Q: What does DFT-PBEsol give for Y2CoRu2 [Immm]?
A: The minimum optical phonon frequency ω$_{min}$ at the Γ point (imaginary modes negative) is 76.94 1/cm.

Q: What does WC give for rhombohedral Ca$_{3}$O$_{6}$S [R$\bar{3}$, No. 148]?
A: The minimum optical phonon frequency ω$_{min}$ at the Γ point (imaginary modes negative) is 113.6 1/cm.

Task: estimate the DFT-HSE06 result for cubic LiMgPbPt [F$\bar{4}$3m, No. 216].
Answer: minimum optical phonon frequency ω$_{min}$ at the Γ point (imaginary modes negative) 95.40 1/cm

Task: estimate the SevenNet-0 (machine-learned potential) result for rhombohedral Cd$_{7}$MgSeTe$_{7}$ [R3m, No. 160].
Answer: minimum optical phonon frequency ω$_{min}$ at the Γ point (imaginary modes negative) 13.55 1/cm

Task: estimate the PET-OMat-S (machine-learned potential) result for orthorhombic Nb$_{3}$NiW$_{2}$ [Pmmm, No. 47].
Answer: minimum optical phonon frequency ω$_{min}$ at the Γ point (imaginary modes negative) -46.96 1/cm

Q: What does PET-OMAD-S (machine-learned potential) give for BaZnGa2 [Cmcm]?
A: The minimum optical phonon frequency ω$_{min}$ at the Γ point (imaginary modes negative) is 57.62 1/cm.

Task: estimate the DFT-PBEsol result for InSbSe2 [R-3m].
Answer: minimum optical phonon frequency ω$_{min}$ at the Γ point (imaginary modes negative) 59.52 1/cm

Task: estimate the MEAM (force field) result for Mn3Fe2Co2 [Cm].
Answer: minimum optical phonon frequency ω$_{min}$ at the Γ point (imaginary modes negative) 46.52 1/cm